First-principles data

Compound & Symmetry & Functional & Result \\
\hline
K3PdPu2O9 & P-3m1 & r2SCAN & magnetic moment 0.33 μB/atom \\
(HCl)(HI) & Cm & r2SCAN+rVV10 shifted to the HSE06 gap & refractive index at long wavelengths 1.72; electronic permittivity 2.95; refractive index at 589 nm 1.75; birefringence at long wavelengths 0.185; birefringence at 589 nm 0.200; Abbe number 33 \\
SrFeF5 & P2_1/c, no. 14 & r2SCAN+U & Neel temperature 21 K; mean field temperature 138 K; Curie Weiss temperature -139 K \\
Tl3Bi2TiTe6 & C2/m, no. 12 & r2SCAN+rVV10 & energy above hull 23 meV/atom; cohesive energy 3.11 eV/atom; density 7.73 g/cm³; formation energy with spin-orbit coupling -0.372 eV/atom \\
Ca2Ga2Sn2O9 & Pbcn, no. 60 & r2SCAN & electrons per atom (filled shells, Sn 5p) 0.9; band centre from the valence band top (filled shells, Sn 5p) -3.35 eV; electrons per atom (filled shells, O 2p) 5.1; band centre from the valence band top (filled shells, O 2p) -1.82 eV \\
AgCu2CoF8 & C2, no. 5 & r2SCAN+U+rVV10 & mean Bader charge (Ag) 1.28 e; mean Bader charge (Cu) 1.46 e; mean Bader charge (Co) 1.57 e; mean Bader charge (F) -0.72 e \\
InZr5S8 & Cm, no. 8 & r2SCAN & mean Bader basin volume (In) 32.5 Å³; mean Bader basin volume (Zr) 13.3 Å³; mean Bader basin volume (S) 26.7 Å³ \\
MnSn2SbO8 & Cmmm & r2SCAN+U & electron mass (along a) 0.80 m_e; electron mass (along b) 3.6 m_e; electron mass (along c) 4.4 m_e \\